HISS run on a Si dangling bond (backed by two Ge and one O) near the interface of HfO2/SiO2 on Si0.75Ge0.25(001) strained to Si, 0.4 Å into the Si0.75Ge0.25 from interface 4, the lower (001) face of Si0.75Ge0.25 against SiO2, total charge 0, reaction: Si-H + NH3 → Si-NH2 + H2 (remark: one path at one site in one model; the molecule starts bonded to another atom; not checked against measurements) finished: energy of the initial state relative to the neutral passivated site alone and NH3 in the gas = -1.43 eV
r²SCAN run on •Si≡C_3 centre near the polar-face 4H-SiC/SiO2 interface, 0.8 Å into the 4H-SiC from interface 1, the Si face, (0001), of 4H-SiC against SiO2, total charge 0, reaction: Si-H + NH3 → Si-NH2 + H2 (remark: one path at one site in one model; the bonds that change differ from those named; not checked against measurements) finished: energy of the initial state relative to the neutral passivated site alone and NH3 in the gas = 0.26 eV, energy of the final state relative to the neutral passivated site alone and NH3 in the gas = 0.39 eV